* Cd4Se3Te (P3m1): Stillinger-Weber (force field) volume 29 Å³ per atom